DFT results

At the PBEsol ΔSCF on r2SCAN+rVV10 geometries level, a Cl atom (in ClH2Si; bonded to Si) of the adsorbed product of the step SiH2Cl2 → SiH2Cl* + Cl* on pristine tantalum (110) substrate (surface coverage 0.81 nm⁻²) (remark: its lab check passed, but had no case like this; the product may have lower forms) shows a Cl 2p3/2 core-level binding energy relative to EF (calibrated against one experimental peak) of 199.16 eV.